Simulation summary

crystal & space group & functional & r2SCAN orbital moment on the atom with the largest magnetic moment [Bohr magnetons] \\
\hline
Mn₅Ga₃ & P4/mmm, tetragonal & r²SCAN with spin-orbit coupling in second variation & 0.001 \\